Computed values

InGa₄Al₂As₇ (R3m) by GGA-PBEsol => c33 137.0 GPa, c44 33.94 GPa, ν (Hill average) 0.259, HV (empirical estimate) 5.852 GPa, vL (polycrystal) 4.923 km s⁻¹, shear sound speed (polycrystalline) 2.809 km s⁻¹
Sn2GePb9 (P3m1) by HSE => c33 57.76 GPa, c44 11.85 GPa, ν (Hill average) 0.317, vL (polycrystal) 2.567 km s⁻¹, shear sound speed (polycrystalline) 1.330 km s⁻¹, Debye temperature derived from elastic moduli 130.9 K